Simulation summary

At the r2SCAN ΔSCF on r2SCAN+rVV10 geometries level, a C atom (in C4FeO4; bonded to O and Fe; one of 4 alike) of the adsorbed product of the step Fe(CO)5 → Fe(CO)4* + CO on (101) surface of α-cristobalite SiO2 with a single-silanol density of 4.9 nm⁻² (surface concentration Γ = 0.61 nm⁻²) (remark: not checked against measurements; the product may have lower forms; less sure, as electrons probably drifted into a level that the hole pulls down) shows a core-level C 1s binding-energy shift (relative to C bonded to O and Fe in gaseous Fe(CO)5, a mean over 5 such atoms) of -1.53 eV and a final-state (screening) part of the C 1s shift (relative to C bonded to O and Fe in gaseous Fe(CO)5, a mean over 5 such atoms) of -0.84 eV.
According to PBEsol ΔSCF on r2SCAN+rVV10 geometries, a C atom (in C8H19HfO3; bonded to O and 3 C; one of 2 alike) of the adsorbed product of the step O-Hf(OtBu)3* + H2O → O-Hf(OH)(OtBu)2* + tBuOH (earlier: Hf(OtBu)4 binds at O-H and loses OtBu as tBuOH) on hydroxylated monoclinic HfO2(-111) surface (2.3 terminal OH/nm², 2.3 bridging OH/nm²) (surface concentration Γ = 0.76 nm⁻²) (remark: not checked against measurements; the product may have lower forms) has a core-level C 1s binding-energy shift (relative to C bonded to O and 3 C in gaseous Hf(OtBu)4) of 0.15 eV.